Computed values

Compound	Space group	System	Method	Remark	Unpaired electrons (charge 0)	Unpaired electrons (charge -1)
NaPbB5O9	P21/c	Na on Pb's site	r²SCAN with HSE06 band edges	further charges may be stable	1	0.00